First-principles data

r2SCAN+U run on 3R-CuInO2, temperature: 300 finished: largest eigenvalue of κ_lat (r2SCAN+U, phonon BTE, T = 300 K) = 38.16 W/mK, r2SCAN+U BTE mean phonon thermal conductivity at 300 K neglecting phonon-isotope scattering = 31.08 W/mK, Γ_4ph/Γ_total of heat-carrying phonons at 300 K (r2SCAN+U, BTE) = 12.0 %, MFP above which phonons contribute half of κL at 300 K from the Boltzmann transport equation with r²SCAN+U = 173.8 nm, a-axis lattice thermal conductivity κ_lat at 300 K (r2SCAN+U, phonon BTE) = 26.44 W/mK, lattice thermal conductivity along the b axis at 300 K (BTE, r2SCAN+U) = 26.44 W/mK